First-principles data

Calculations on the coherent twin interface on the (111) plane in Ge (germanium) (Fd-3m) (at an electron carrier density n_e of 10×10^20 cm^-3) with LDA on r2SCAN geometries (remark: not checked against measurements) yield a fault energy per unit area of 17.5 mJ/m².
With PBEsol on r2SCAN geometries, we obtain for the (110) antiphase boundary in GaSb (gallium antimonide) (F-43m) (at a hole carrier density n_h of 10×10^20 cm^-3) (remark: not checked against measurements) a fault energy per unit area of 149 mJ/m².
Calculations on the (110) APB with an in-plane rigid-body translation in SiC (silicon carbide) (F-43m) (after a lateral shift from the ideal structure) with PBEsol on r2SCAN geometries (remark: not checked against measurements) yield a fault energy per unit area of 1644 mJ/m².
Calculations on the intrinsic-type stacking fault on the (111) plane of GaP (gallium phosphide) (F-43m) (at a hole carrier density n_h of 10×10^20 cm^-3) with r2SCAN (remark: not checked against measurements) yield a fault energy per unit area of 43.8 mJ/m².
Calculations on the four-layer cubic inclusion on (0001) in Re (rhenium) (P6_3/mmc) (for the two interfaces together) with LDA on r2SCAN geometries (remark: not checked against measurements) yield a fault energy per unit area of 553 mJ/m².
Calculations on the intrinsic-type stacking fault on the (111) plane of ZnS (zinc sulfide) (F-43m) (3% tensile strain normal to the plane, including the work done against the constant normal stress) with HSE06 on r2SCAN geometries (remark: not checked against measurements) yield a fault energy per unit area of 2.1 mJ/m².
With r2SCAN, we obtain for the intrinsic I_1 fault on the (0001) plane in Zr (zirconium) (P6_3/mmc) (biaxially stretched by 2% in the plane) (remark: not checked against measurements) a fault energy per unit area of 177 mJ/m².
With PBEsol on r2SCAN geometries, we obtain for the shifted antiphase boundary on (110) in ZnSe (F-43m) (after sliding sideways from the ideal structure) (remark: not checked against measurements) a fault energy per unit area of 438 mJ/m².
Calculations on the intrinsic stacking fault on (111) in a random diamond-cubic Si0.917Ge0.083 alloy (local composition same as the bulk alloy (unsegregated)) with PBEsol on r2SCAN geometries (remark: the same calculation in r2SCAN missed its lab check) yield a stacking fault energy (SFE) of 36.1 mJ/m².
With LDA on r2SCAN geometries, we obtain for the antiphase boundary on (110) in AlAs (F-43m) (after sliding sideways from the ideal structure, with 10×10²⁰ free holes per cm³) (remark: not checked against measurements) a fault energy per unit area of 749 mJ/m².
With HSE06 on r2SCAN geometries, we obtain for the inclusion of four hexagonally stacked layers on (111) in InAs (F-43m) (both faces together) (remark: not checked against measurements; the cell has little or no gap) a fault energy per unit area of 53.8 mJ/m².
Calculations on the intrinsic I_1 fault on the (0001) plane in AlN (aluminum nitride) (P6_3mc) (biaxially stretched by 2% in the plane) with r2SCAN (remark: not checked against measurements) yield a fault energy per unit area of 140 mJ/m².
Calculations on the deformation-type (intrinsic) stacking fault on (111) in a random fcc Al0.917Cu0.083 alloy (local composition same as the bulk alloy (unsegregated)) with RPBE on r2SCAN geometries (remark: the same calculation in r2SCAN missed its lab check) yield a stacking fault energy (SFE) of 154 mJ/m².
With r2SCAN, we obtain for the coherent twin interface on the (111) plane in BN (boron nitride) (F-43m) (rotational twin, free-hole concentration 10×10²⁰ cm⁻³) (remark: not checked against measurements) a fault energy per unit area of 92.5 mJ/m².
With PBEsol on r2SCAN geometries, we obtain for the coherent twin interface on the (111) plane in Al (aluminum) (Fm-3m) (ε_∥ = −2% (biaxial, in-plane, tension positive)) (remark: not checked against measurements) a fault energy per unit area of 51.2 mJ/m².
With PBEsol on r2SCAN geometries, we obtain for the deformation-type intrinsic stacking fault (I2) on (0001) in Hf (hafnium) (P6_3/mmc) (ε_∥ = −2% (biaxial, in-plane, tension positive)) (remark: not checked against measurements) a fault energy per unit area of 311 mJ/m².
With HSE06 on r2SCAN geometries, we obtain for the (110) antiphase boundary in AlSb (aluminum antimonide) (F-43m) (translated parallel to the fault from the ideal position, 2×10²⁰ conduction electrons per cm³) (remark: not checked against measurements; the cell has little or no gap) a fault energy per unit area of 425 mJ/m².
Calculations on the (112) antiphase boundary in BP (boron phosphide) (F-43m) (averaged over two nonequivalent interfaces) with LDA on r2SCAN geometries (remark: not checked against measurements) yield a fault energy per unit area of 999 mJ/m².
With r2SCAN, we obtain for the coherent twin interface on the (112) plane in Nb (niobium) (Im-3m) (after a lateral shift from the ideal structure) (remark: not checked against measurements) a fault energy per unit area of 239 mJ/m².
With HSE06 on r2SCAN geometries, we obtain for the (111) ESF in CdSe (cadmium selenide) (F-43m) (remark: not checked against measurements) a fault energy per unit area of -1.0 mJ/m².
Calculations on the (110) antiphase boundary in NiAl (nickel monoaluminide) (Pm-3m) (fault vector 1/2[1-11], slid laterally off the ideal configuration) with LDA on r2SCAN geometries (remark: the same calculation in r2SCAN missed its lab check) yield a fault energy per unit area of 544 mJ/m².
Calculations on the coherent twin interface on the (111) plane in CdTe (cadmium telluride) (F-43m) (twinned by rotation, polarity preserved) with LDA on r2SCAN geometries (remark: not checked against measurements) yield a fault energy per unit area of 7.1 mJ/m².
With LDA on r2SCAN geometries, we obtain for the coherent twin boundary on (112) in V (Im-3m) (after sliding sideways from the ideal structure, under 3% tensile strain along the plane's normal, counting the work against that constant stress) (remark: not checked against measurements) a fault energy per unit area of 257 mJ/m².
Calculations on the inversion domain boundary of Holt's type on (10-10) in InN (P63mc) (after sliding sideways from the ideal structure) with r2SCAN (remark: not checked against measurements) yield a fault energy per unit area of 2302 mJ/m².